crystal; system; method; remark; result
trimethylgallium, Ga(CH3)3, on bare Al(111); coverage 0.91 per nm², intact; rev-vdW-DF2; "the same calculation in r2SCAN+rVV10 missed its lab check; at best metastable, as a reacted form is lower in r2SCAN+rVV10"; adsorption energy (negative if bound) -0.57 eV
gas-phase reaction Mo(NtBu)2Me2 → Mo(NtBu)2Me + Me; -; PBE0-D3(BJ); -; "Mo-C distance to the leaving ligand in the reactant 2.122 Å; total Wiberg-Mayer bond order to the leaving ligand 0.83; relaxed force constant of the bond that breaks 210 N/m; Bader charge on the leaving ligand in the reactant -0.40 e; electronic dissociation energy to unrelaxed fragments 335 kJ/mol"
α-cristobalite SiO2(101) with 4.9 single silanols per nm²; "band of the torsion of OH bonded to Si (the lower in wavenumber of 2 such; one mode per cell) at the reacting site after the step O-H* + SiPh(OMe)3 → O-SiPh(OMe)2* + MeOH, 1.6 nm² cell"; r²SCAN+rVV10; "such values missed their lab check in r2SCAN+rVV10; the product may have lower forms; less sure, as it couples to atoms that were held"; "harmonic wavenumber 636 cm-1; harmonic wavenumber with D in place of H 480 cm-1"
m-HfO2 (space group P21/c) with substitutional Gd at 3.12% and Sc at 3.12% of cation sites plus charge-compensating vacancies at 1.56% of O sites; stress-free, one quasi-random Hf30GdScO63 cell; LDA; not checked against measurements; energy relative to the polar Pca21 phase -43.3 meV per formula unit
theta-Al2O3; fluorine-vacancy pair (F_O–V_O), in the lowest form on its migration path; PBEsol; not checked against measurements; "relaxation volume (charge +1, Fermi level at the valence band top) -0.8 Å³; relaxation volume (charge +1, Fermi level at the conduction band bottom) 6.4 Å³"
Ia-3 phase of In2O3 with germanium incorporated at 3.12% of its indium sites (9.5×10²⁰ dopants per cm³); periodic array of neutral dopants, site beside 6 O, at the undoped r2SCAN lattice, site symmetry -3, no spin-orbit coupling; LAK on r²SCAN geometries; "not checked against measurements; another form is close in energy, and other methods may prefer it"; Fermi level above the conduction band edge (undoped host with as many electrons in jellium) 1.174 eV
β-Si3N4; oxygen-vacancy pair (O_N–V_N), charge +1, spin 1/2, on the N site with 3 Si at a mean 1.73 Å and the N site with 3 Si at a mean 1.74 Å, about Cs symmetry, nucleus: Si with 3 N at 1.71 Å, 2.51 Å from the atom with the most spin; DD-PBE0 on HSE06 geometries; this charge is never the stable one; net spin on the atom (in its Voronoi cell) 0.221 electrons
CO on Si0.5Ge0.5(100)-(2×1):H, one H on every dimer atom; coverage 0.82 per nm², intact; ωB97M-V//r²SCAN+rVV10; "not checked against measurements; one random arrangement of the alloy; at best metastable, as a reacted form is lower in r2SCAN+rVV10"; adsorption energy (negative if bound) -0.19 eV
gas-phase reaction Si(OMe)3(OiPr) → Si(OMe)3 + OiPr; -; ωB97M-V//PBE0-D3(BJ); not checked against measurements; "bond dissociation enthalpy at 298 K 531.6 kJ/mol; Gibbs energy of reaction at 298 K and 1 bar 474 kJ/mol; Gibbs energy of reaction at 500 K and 1 bar 432 kJ/mol; Gibbs energy of reaction at 700 K and 1 bar 391 kJ/mol"
an isolated pair of neutral V and Lu atoms; lowest electronic state found, spin-unrestricted; scalar-relativistic r²SCAN; -; "expectation value of S² (1.3 Å apart) 1.00; expectation value of S² (1.4 Å apart) 1.00; expectation value of S² (1.5 Å apart) 1.00; expectation value of S² (1.6 Å apart) 1.00; expectation value of S² (1.8 Å apart) 2.05; expectation value of S² (2 Å apart) 6.23"
Ga-doped rutile TiO2 with 2 Ga replacing Ti and 1 O vacancy per 8 formula units; lowest arrangement found, (101) film clamped to the lattice of IrO2, space group P1; LDA; "not checked against measurements; for one orientation of the dopants"; "strain energy relative to the stress-free cell 7.7 meV per formula unit; mean in-plane stress (positive if tensile) -2.9 GPa; strain imposed on the film's plane through the basal lattice constant (positive if tensile) -2.42 %; strain imposed on the film's plane through lattice constant c (positive if tensile) 6.58 %"
Al(CH3CH(CH2)CH3)2(Me-amd)* on Al–Rh-terminated RhAl(110); Me-amd: N,N'-dimethylacetamidinate; rev-vdW-DF2; -; "zero-point energy change on adsorption -0.01 eV; net Bader charge on the adsorbate -0.11 e; work function change on adsorption (one adsorbate per 1.77 nm²) -0.86 eV; highest harmonic wavenumber of the adsorbate 3075 cm-1"